First-principles data

[optB88-vdW] Pb2Si2GeC3 (Fmm2, #42) (remark: doubtful: it includes the strain energy of another functional's geometry): energy of mixing from PbSiGe2 and PbSiC2 in the P-4m2 structure = 133.1 meV/atom
[PBE] Pb2Si2Ge3C (Fmm2, #42) (remark: doubtful: it includes the strain energy of another functional's geometry): energy of mixing from PbSiGe2 and PbSiC2 in the P-4m2 structure = 82.05 meV/atom